DFT (r2SCAN) run on ordered Hf0.75Ti0.25B (Cmmm), at 6 GPa finished: mean atomic volume = 13 Å³/atom
DFT (r2SCAN) run on MoRu (P4/mmm), on the lattice of MoCu finished: min. optical phonon freq. at Γ (imag. as negative) = 163.9 cm-1
DFT (PBEsol) run on ordered Hf0.25Zr0.5Ti0.25O2 (I-4), -1% uniaxial strain along [110] finished: mean atomic volume = 11 Å³/atom
DFT (r2SCAN) run on CoNiGe4 (R-3m), +1% uniaxial strain along [0001] finished: density of electronic states g(E) within roughly 0.2 eV on either side of the Fermi level = 0.273 states/eV per atom
DFT (PBEsol) run on Ca3Ag3AsP2 (P-62c) finished: G_VRH = 45.51 GPa, Young's modulus E in the Hill approximation = 113.6 GPa, maximum phonon frequency at Γ (simulation cell) = 262.2 cm-1, configurational energy relative to the ordered P-62m structure containing 67% unlike pairs = 5.480 meV atom⁻¹, Poisson's ratio (Hill) = 0.248, isotropic aggregate VP = 4.986 km/s
DFT (LDA) run on RuSi2 (Fm-3m), on the lattice of NiSi2 finished: density of electronic states g(E) within roughly 0.2 eV on either side of the Fermi level = 0.599 states/eV per atom, mean Fermi velocity ⟨vF⟩ = 6.563 10⁵ m/s
DFT (PBEsol) run on Bi3Se2S (P-3m1) finished: heat of formation = -0.2 eV atom⁻¹
PET-OMat-S (machine-learned potential) run on GaAuScLu (F-43m) (remark: without LO-TO splitting) finished: highest-frequency Γ mode without LO–TO splitting = 166 cm-1